Computed values

Crystal & Space group & System & Theory & ΔE vs. the undeformed cell [meV atom⁻¹] & Mean in-plane normal stress in the tension-positive convention [GPa] \\
\hline
YLuTa2O8 & P2 & -2.4% biaxial strain in the (010) plane & MACE-MPA-0+D3(BJ) (machine-learned potential) & 14.74 & -8.195 \\
MoNbSi8W2 & P2/m & +1.5% isotropic strain within the (010) plane & PET-MAD-S 1.6 (machine-learned potential) & 7.521 & 5.878 \\
BaO6SrZr2 & Amm2 & -0.5% isotropic strain within the (001) plane & SevenNet-0 (machine-learned potential) & 0.681 & -1.455 \\
CGeSi2 & R3m & +4.5% isotropic strain within the (0001) plane & PET-OMat-S (machine-learned potential) & 39.80 & 8.304 \\